[harmonic transition-state theory on r²SCAN+rVV10//rev-vdW-DF2] dissociation of adsorbed Ir(CH2CCH2) into Ir* and CH2CCH2* on Ir(211) (remark: the same calculation in rev-vdW-DF2 missed its lab check on barriers): log10 of the forward rate constant in s⁻¹ (200 °C) = 3.1, log10 of the forward rate constant in s⁻¹ (300 °C) = 4.8, log10 of the forward rate constant in s⁻¹ (400 °C) = 6.1, log10 of the backward rate constant in s⁻¹ (300 °C, per site at unit coverages) = 6.4
[harmonic transition-state theory on optB88-vdW//rev-vdW-DF2] reaction Ru(EtCp)* → Ru* + (EtCp)* on Ru(10-15) (remark: the same calculation in rev-vdW-DF2 missed its lab check on barriers): log10 of the forward rate constant in s⁻¹ (200 °C) = 2.2, log10 of the forward rate constant in s⁻¹ (300 °C) = 4.1, log10 of the forward rate constant in s⁻¹ (400 °C) = 5.5, log10 of the backward rate constant in s⁻¹ (300 °C, per site at unit coverages) = 7.0
[harmonic transition-state theory on rev-vdW-DF2] *HCOOH → *HCOO + *H on Mo(110) predosed with chlorine to 8.9 atoms nm⁻², 1.12 nm² cell (remark: this method missed its lab check on clean surfaces' barriers; the layer rearranges into a higher form than its reference, and a lower one may exist): log10 of the forward rate constant in s⁻¹ (200 °C) = 6.9, log10 of the forward rate constant in s⁻¹ (300 °C) = 7.5, log10 of the forward rate constant in s⁻¹ (400 °C) = 8.0, log10 of the backward rate constant in s⁻¹ (300 °C, per site at unit coverages) = 6.8
[harmonic transition-state theory on optB88-vdW//rev-vdW-DF2] cyclo[CH(O)CH2CH2CHCHCH2CH2CH]* + O* → cyclo[CCH2CH2CH(O)CHCH2CH2CH]* + OH* on Rh(111) (remark: the same calculation in rev-vdW-DF2 missed its lab check on barriers): log10 of the forward rate constant in s⁻¹ (200 °C, per site at unit coverages) = 2.8, log10 of the forward rate constant in s⁻¹ (300 °C, per site at unit coverages) = 4.7, log10 of the forward rate constant in s⁻¹ (400 °C, per site at unit coverages) = 6.0, log10 of the backward rate constant in s⁻¹ (300 °C, per site at unit coverages) = 3.4